DFT results

SrBi6O20P4 (P-1) by r²SCAN shifted to the HSE06 gap with spin–orbit coupling → n∞ 2.05, ε_inf 4.21, real part of the complex refractive index at 589 nm 2.11, double refraction at long wavelengths 0.056, birefringence at a wavelength of 589 nm 0.064, constringence 25
C11H11F2NO3 (P21) by r²SCAN+rVV10 shifted to the HSE06 gap → n∞ 1.67, ε_inf 2.78, real part of the complex refractive index at 589 nm 1.70, double refraction at long wavelengths 0.155, birefringence at a wavelength of 589 nm 0.179, constringence 29